DFT results

formula; space group; system; functional; remark; result
GdOBr; P4/nmm; -3% biaxial strain in the (001) plane; HSE06; -; largest local magnetic moment (spin contribution) 6.846 μB
TiPbBa2O6; Pmm2; -3.6% [100] uniaxial strain, lateral dimensions fixed; PBEsol; doubtful; mh* (harmonic average over directions) 2.282 mₑ
NiRuGe2; P21; (010) in-plane biaxial strain of +1.5%; PBE; -; "unit-cell parameter a 4.826 angstrom; length of lattice vector b 4.757 angstrom; unit cell dimension c 4.883 angstrom; ρ_calc 9.037 g/cm³; average nearest-neighbour interatomic distance 2.455 angstrom; shortest bond length from Ru to its first coordination sphere 2.475 angstrom"
Pb3ZrHfSnO9; Pm; -0.5% uniaxial strain along [100]; PET-OMat-S (machine-learned potential); -; "elastic strain energy 0.162 meV/atom; tension-positive uniaxial stress -0.717 GPa"